Computed values

GaN, germanium-on-gallium substitution next to the nitrogen vacancy (Ge_Ga–V_N), total magnetic moment 0 μB for q = +2 and 1 μB for q = +1, metastable configuration at q = +1 by DD-r2SCAN + one-dimensional multiphonon theory with HSE06 coupling (remark: the pair isn't bound at some charges; from an extrapolated curve; such values missed their lab check badly, and real capture can be far faster) → direct non-radiative multiphonon capture cross-section for electrons at room temperature, defect initially in charge state +2 4e-14 cm²
Ge, palladium at a substitutional site (Pd_Ge), overall spin moment 1 μB when the defect charge is +1, 0 μB when it is 0 by DD-r2SCAN + one-dimensional multiphonon theory with HSE06 coupling (remark: the spin is unsure; such values missed their lab check badly, and real capture can be far faster) → σp(T = 300 K) for direct multiphonon capture of a hole at a defect of charge 0 1.1e-13 cm²
monoclinic HfO2 in P21/c, hafnium vacancy next to hydrogen at an interstitial site (V_Hf–H_i), overall spin moment 1 μB when the defect charge is -2, 0 μB when it is -3 by DD-r2SCAN + one-dimensional multiphonon theory with HSE06 coupling (remark: one charge is never the lowest (negative U); the carrier changes its orbital on the way; the host also self-traps holes; from an extrapolated curve; near or past the s-wave limit, so it only shows fast capture; depends on where the coupling is taken; such values missed their lab check badly, and real capture can be far faster) → σp(T = 300 K) for direct multiphonon capture of a hole at a defect of charge -3 9.7e-14 cm²
α-quartz SiO2 in P3221, zirconium-on-silicon substitution next to lithium at an interstitial site (Zr_Si–Li_i), overall spin moment 1 μB when the defect charge is 0, 0 μB when it is -1 by r2SCAN + one-dimensional multiphonon theory with HSE06 coupling (remark: one vibration describes it poorly; other routes probably dominate; such values missed their lab check badly, and real capture can be far faster) → σp(T = 300 K) for direct multiphonon capture of a hole at a defect of charge -1 1.3e-24 cm²
sapphire (Al2O3), fluorine-on-oxygen substitution next to the oxygen vacancy (F_O–V_O), overall spin moment 0 μB when the defect charge is -1, 1 μB when it is -2 by HSE06 + one-dimensional multiphonon theory (remark: the same atoms are lower as another defect; such values missed their lab check badly, and real capture can be far faster) → direct non-radiative multiphonon capture cross-section for electrons at room temperature, defect initially in charge state -1 7.5e-21 cm², direct non-radiative multiphonon capture cross-section for electrons at 150 K, defect initially in charge state -1 8.3e-23 cm², direct non-radiative multiphonon capture cross-section for electrons at 450 K, defect initially in charge state -1 1e-19 cm², direct multiphonon electron capture coefficient at room temperature for the defect in charge state -1 1.4e-13 cm³/s, thermal activation energy of σn near 300 K, electron capture at q = -1 0.18 eV
4H-SiC, carbon-on-silicon antisite defect next to a magnesium-on-silicon substitution (C_Si–Mg_Si), both on k sites of Si, spin moment 1 μB in charge state -1 and 0 μB in charge state -2 by HISS + one-dimensional multiphonon theory with HSE06 coupling (remark: other routes probably dominate; such values missed their lab check badly, and real capture can be far faster) → direct non-radiative multiphonon capture cross-section for electrons at room temperature, defect initially in charge state -1 2.2e-22 cm²
beta-Si3N4 in P63/m, Al on Si's site next to interstitial H, net spin 0 μB at charge 0 and 1 μB at charge -1, in a metastable form at charge 0 by DD-r2SCAN + one-dimensional multiphonon theory with HSE06 coupling (remark: a lower electronic state was found; one charge is never the lowest (negative U); one vibration describes it poorly; from an extrapolated curve; such values missed their lab check badly, and real capture can be far faster) → direct non-radiative multiphonon capture cross-section for electrons at room temperature, defect initially in charge state 0 1.4e-15 cm²
anatase TiO2, copper-on-titanium substitution (Cu_Ti), overall spin moment 5 μB when the defect charge is +2, 4 μB when it is +1 by HSE06 + one-dimensional multiphonon theory (remark: the same atoms are lower as another defect; the host also self-traps holes; from an extrapolated curve; such values missed their lab check badly, and real capture can be far faster) → σp(T = 300 K) for direct multiphonon capture of a hole at a defect of charge +1 6.7e-16 cm², σp(T = 150 K) for direct multiphonon capture of a hole at a defect of charge +1 4.1e-16 cm², σp(T = 450 K) for direct multiphonon capture of a hole at a defect of charge +1 7.9e-16 cm², hole trapping coefficient at room temperature via direct multiphonon emission, trap charge state +1 prior to capture 6.4e-09 cm³/s, apparent activation energy Eσ for hole capture at charge +1, from the cross-section near 300 K 0.01 eV